Simulation summary

According to hybrid DFT (HSE06), monoclinic zirconium niobium iron phosphide (ZrNb3Fe4P4) (Pm, #6) has a theoretical energy gap of 0.0 eV.
According to MS-PBEl, monoclinic strontium magnesium tin oxide (SrMg5Sn2O) (Cm, #8) has a theoretical energy gap of 0.0 eV.
According to DFT (r2SCAN), tetragonal Cd3Hg2S4Se (I-4m2, #119) has a theoretical energy gap of 0.5 eV.
At the hybrid DFT (HSE06) level, the (110) surface of MgAuSb (F-43m) (6.8 Å film) shows a theoretical energy gap of 0.0 eV.
At the hybrid DFT (HSE06) level, YFeB (P4/nmm) shows a theoretical energy gap of 0.0 eV.
At the r2SCAN-L level, a (010)-oriented surface of orthorhombic Ca6Pd5Ag intermetallic (Cmmm, #65) (22.3 Å thick) shows a theoretical energy gap of 0.0 eV.
At the SCAN+rVV10 level, the (001) surface of TaVSi (Pnma) (11.8 Å film) shows a theoretical energy gap of 0.0 eV.
At the HSE12s level, orthorhombic dicalcium stannate(100) (Pbam, #55) (5.7 Å thick) shows a theoretical energy gap of 2.9 eV. In the lab, bulk Ca2SnO4 (Pbam) shows a band gap of 5.05 eV.